DFT results

Calculations on an In-on-Hf substitution neighboring a Sn-on-Hf substitution in monoclinic hafnium dioxide with HSE06 hybrid DFT (remark: the host may rearrange around In_Hf–Sn_Hf(+1); the host may rearrange around In_Hf(+1)) yield an E_b ((In(Hf)-Sn(Hf))^{+} from In(Hf)^{+} + Sn(Hf)^{0}, isolated defects minus complex) of 0.03 eV.

Calculations on C on O's site next to Nb on Zr's site in monoclinic ZrO2 (space group P21/c) with r2SCAN meta-GGA yield an E_b ((C(O)-Nb(Zr))^{3+} from C(O)^{2+} + Nb(Zr)^{+}, isolated defects minus complex) of 0.30 eV, an E_b ((C(O)-Nb(Zr))^{-} from C(O)^{2-} + Nb(Zr)^{+}, isolated defects minus complex) of 1.35 eV and an E_b ((C(O)-Nb(Zr))^{2-} from C(O)^{2-} + Nb(Zr)^{0}, isolated defects minus complex) of 0.45 eV.